DFT results

[transition-state theory on r2SCAN+rVV10] bare Ru(0001), reaction Ru(EtCp)2 → C14H17Ru* + H* (by C-H scission; Ru(EtCp)2 = bis(ethylcyclopentadienyl)ruthenium) at a full inhibitor layer of octylphosphonic acid (bound by OctPO3H2 → PC8H18O3* + ½ H2; 5.7 per nm²), 1.57 nm² cell, gas at 10 Pa (remark: not checked against measurements; a structure isn't fully relaxed; a surface atom is drawn up, over an unknown barrier; from a constrained structure, not a true saddle; with estimated vibrations): log10 of the prefactor of the reaction from the adsorbed state in s⁻¹ (250 °C) = 12.8, log10 of the rate constant of the reaction from the adsorbed state in s⁻¹ (250 °C) = -103.8
[HSE06-D3(BJ)//r2SCAN+rVV10] amorphous Ta₂O₅ with 4.7 OH/nm² after O-H* + Ru(cymene)(chd) → O-Ru(cymene)(chd·H)*, reaction Ru(cymene)(chd·H)* + H2 → RuH(cymene)(chd·H)* + H* (with that H on an atom that held the fragment), simulation cell cross-section 1.27 nm² (remark: not checked against measurements; a lower path may exist; one patch of a glass that a learned potential made; the slab has a lower form): activation barrier (from the adsorbed state) = 1.02 eV, transition-state energy (relative to the separated reactants) = 0.87 eV
[transition-state theory on rev-vdW-DF2//r2SCAN+rVV10] bare TiN(100) surface, reaction [C4H9S]* + TiBr4 → Br* + [C4H9S]TiBr3 at a full inhibitor layer of butanethiol (bound by BuSH → C4H9S* + ½ H2; 5.6 per nm²), at a gas pressure of 10 Pa, in a 1.78 nm² simulation cell (remark: not checked against measurements; a higher saddle may lie on the way; from a constrained structure, not a true saddle; other bonds change too; the reference layer relaxed to a lower form; the top may be a constrained point on the way into the layer; with estimated vibrations): log10 of the net rate per site in s⁻¹, ignoring competing reactions (250 °C) = -29.5, log10 of the net rate per site in s⁻¹, ignoring competing reactions (400 °C) = -23.2, log10 of the net rate per site in s⁻¹, ignoring competing reactions (550 °C) = -19.1
[transition-state theory on r2SCAN+rVV10] bare copper(111), tricarbonyl(trimethylenemethane)ruthenium adsorbed on a full inhibitor layer of imidazole (bound by imidazole → C3H3N2* + ½ H2; 6.1 per nm²), at a gas pressure of 10 Pa, in a 1.48 nm² simulation cell (remark: not checked against measurements; with estimated vibrations): log10 of the equilibrium fractional coverage by the intact molecule, ignoring reactions (250 °C) = -10.1
[transition-state theory on HSE06-D3(BJ)//r2SCAN+rVV10] methylated amorphous SiO2 (a model of SiOCH), with 2.8 Si-CH3 and 1.4 OH per nm², carrying the product of O-H* + Mo(C6H6)2 → O-Mo(C6H6)(C6H6·H)*, reaction Mo(C6H6)(C6H6·H)* + H2 → MoH(C6H6)* + C6H6·H2, 1.45 nm² cell, gas at 10 Pa (remark: not checked against measurements; a lower path may exist; one patch of a glass that a learned potential made; the slab may have a lower form; with estimated vibrations): log10 of the net rate per site in s⁻¹, ignoring competing reactions (150 °C) = -7.5, log10 of the net rate per site in s⁻¹, ignoring competing reactions (250 °C) = -5.6, log10 of the net rate per site in s⁻¹, ignoring competing reactions (350 °C) = -4.3, log10 of the net rate per site in s⁻¹, ignoring competing reactions (450 °C) = -3.3
[rev-vdW-DF2//r2SCAN+rVV10] amorphous WO₃ with 4.1 OH/nm² (model of the native oxide on W), MoO2Cl2 adsorbed on a full inhibitor layer of 3-hexyne (bound by hexyne + H* → C6H11*; 2.7 per nm²), simulation cell cross-section 1.46 nm² (remark: not checked against measurements; one patch of a glass that a learned potential made): molecular adsorption energy (negative if bound) = -0.44 eV
[transition-state theory on HSE06-D3(BJ)//r2SCAN+rVV10] hydroxylated m-ZrO₂(1̄11), bridging OH coverage 4.5 nm⁻², reaction [C4H9S]* + Zr(NMe2)4 → NMe2* + [C4H9S]Zr(NMe2)3 (Zr(NMe2)4 = tetrakis(dimethylamido)zirconium) at a full inhibitor layer of butanethiol (bound by BuSH + OH* → C4H9S* + H2O; 3.0 per nm²), at a gas pressure of 10 Pa, in a 1.33 nm² simulation cell (remark: not checked against measurements; no saddle was found; the adsorbed product is only the whole precursor, with a bridging ligand; the products lie above the transition state; with estimated vibrations): log10 of the net rate per site in s⁻¹, ignoring competing reactions (150 °C) = -6.5, log10 of the net rate per site in s⁻¹, ignoring competing reactions (250 °C) = -4.5, log10 of the net rate per site in s⁻¹, ignoring competing reactions (350 °C) = -3.2
[transition-state theory on HSE06-D3(BJ)//r2SCAN+rVV10] Si₀.₅Ge₀.₅(100) with OH on each dimer's Si and H on its Ge, on alternate sides of the row, reaction O-[C3H9Si]* + MoO2Cl2 → O-MoOCl2(O[C3H9Si])* at a full inhibitor layer of (dimethylamino)trimethylsilane (bound by SiMe3(NMe2) + H* → SiC3H9* + C2H7N; 3.3 per nm²), less one molecule per cell,, at a gas pressure of 10 Pa, in a 1.22 nm² simulation cell (remark: not checked against measurements; one random arrangement of the alloy; with estimated vibrations): log10 of the rate constant of the reaction from the adsorbed state in s⁻¹ (400 °C) = -1.3